Task: estimate the HSE06@PBE result for a film, in (110) orientation, of GaSb (approx. thickness 11 Å, Bi instead of the outermost Sb).
Answer: calculated band gap 0.80 eV

Q: What does DFT (PBEsol) give for the Al2Cd(100) surface (space group Immm) (film thickness 13.0 Å)?
A: The calculated band gap is 0.00 eV.